Computed values

bare (10-10) facet of AlN, etch step *AlCl2 + Cl2(g) → *AlCl2-Cl + Cl (on 1 Al and 1 N) (Cl2 splitting its Cl-Cl bond; once the site has reacted with 2 Cl2), periodic surface cell, 0.93 nm² in area | r2SCAN+rVV10 (remark: the saddle covers only a later part of the step) | Al-Cl separation at the saddle point (bond formed in the reaction) 2.69 Å | Cl-Cl distance at the transition state, a bond that the reaction breaks 4.53 Å | lower-bound estimate of the imaginary harmonic frequency at the transition state 32 1/cm
bare Ru(0001), reaction AlCl3 → AlCl2* + Cl* (dissociative adsorption), 1.01 nm² cell | r2SCAN+rVV10 | transition-state interatomic distance of the Al–Cl bond broken in the reaction 2.37 Å | lower-bound estimate of the transition structure's imaginary frequency 42 1/cm